DFT results

Crystal, Symmetry, Functional, Result
ordered Sr0.5Ca0.5Se, P4/mmm, r²SCAN+rVV10 shifted to the HSE06 gap, refractive index at long wavelengths 2.21; electronic permittivity 4.89; refractive index at 589 nm 2.32; birefringence at long wavelengths 0.001; birefringence at 589 nm 0.002; Abbe number 15
C14H8Cl2N2O4, P-1, r²SCAN+rVV10 shifted to the HSE06 gap, refractive index at long wavelengths 1.96; electronic permittivity 3.83; refractive index at 589 nm 2.14; birefringence at long wavelengths 0.541; birefringence at 589 nm 0.645; onset of direct absorption at 1 per μm 2.31 eV
Sr6Cu3P5, P4_2mc, r²SCAN+rVV10 shifted to the HSE06 gap, refractive index at long wavelengths 2.64; electronic permittivity 6.95; refractive index at 589 nm 3.49; birefringence at long wavelengths 0.049; birefringence at 589 nm 0.242; onset of direct absorption at 1 per μm 1.96 eV
TlBC4N4, I4_1/a, r²SCAN shifted to the HSE06 gap, refractive index at long wavelengths 1.71; electronic permittivity 2.91; refractive index at 589 nm 1.74; birefringence at long wavelengths 0.020; birefringence at 589 nm 0.021; Abbe number 34
RaPbCl4, P4/mmm, r²SCAN shifted to the HSE06 gap+SOC, refractive index at long wavelengths 1.90; electronic permittivity 3.63; refractive index at 589 nm 1.96; birefringence at long wavelengths 0.011; birefringence at 589 nm 0.014; Abbe number 23
BiAl2S4, P4/nnc, r²SCAN shifted to the HSE06 gap+SOC, refractive index at long wavelengths 2.51; electronic permittivity 6.30; refractive index at 589 nm 2.80; birefringence at long wavelengths 0.097; birefringence at 589 nm 0.030; onset of direct absorption at 1 per μm 2.48 eV
C9H14N4O3, Pc, r²SCAN+rVV10 shifted to the HSE06 gap, refractive index at long wavelengths 1.64; electronic permittivity 2.70; refractive index at 589 nm 1.67; birefringence at long wavelengths 0.107; birefringence at 589 nm 0.115; Abbe number 42
CeThN2Te, I4mm, r²SCAN shifted to the HSE06 gap+SOC, refractive index at long wavelengths 3.16; electronic permittivity 9.97; refractive index at 589 nm 3.70; birefringence at long wavelengths 0.238; birefringence at 589 nm 0.055; onset of direct absorption at 1 per μm 1.42 eV
SiBr2F10, P2_1/c, r²SCAN+rVV10 shifted to the HSE06 gap, refractive index at long wavelengths 1.61; electronic permittivity 2.58; refractive index at 589 nm 1.63; birefringence at long wavelengths 0.222; birefringence at 589 nm 0.238; Abbe number 39
Fe2V3Sb(PO4)6, P1, r²SCAN+U shifted to the HSE06 gap, refractive index at long wavelengths 1.72; electronic permittivity 2.95; refractive index at 589 nm 1.74; birefringence at long wavelengths 0.053; birefringence at 589 nm 0.058; Abbe number 37
C16H24Br2N4O2S2, P-1, r²SCAN+rVV10 shifted to the HSE06 gap, refractive index at long wavelengths 1.78; electronic permittivity 3.18; refractive index at 589 nm 1.83; birefringence at long wavelengths 0.203; birefringence at 589 nm 0.230; Abbe number 25
Ag2UO2(SeO3)2, P21/c, r²SCAN shifted to the HSE06 gap, refractive index at long wavelengths 1.95; electronic permittivity 3.79; refractive index at 589 nm 2.00; birefringence at long wavelengths 0.046; birefringence at 589 nm 0.041; Abbe number 20